Computed values

Task: estimate the vdW-DF2 result for CsKRb$_2$Mg$_4$P$_4$ (I4mm).
Answer: ΔH$_f$ -0.8 eV/atom

Task: estimate the DFT-r2SCAN result for BaN2Ti (I-42d, tetragonal).
Answer: a-axis length 5.783 Å, lattice parameter c 8.152 Å, mass per unit volume 5.194 g/cm^3, mean nearest-neighbour distance 2.136 Å and Ba–neighbour distance averaged over the 4 closest atoms 2.776 Å

Task: estimate the DFT-HSE06 result for AlTiPt$_6$ (P4/mmm) (remark: without LO-TO splitting).
Answer: highest optical phonon frequency at Γ 270 cm-1

Q: What does HISS give for W$_2$InGaO$_8$ (Imm2) (remark: doubtful: a missing or small moment may come from starting with too little spin, or none)?
A: The D(E) averaged from about 0.4 eV below to about 0.4 eV above E$_F$ is 0.163 states/eV per atom.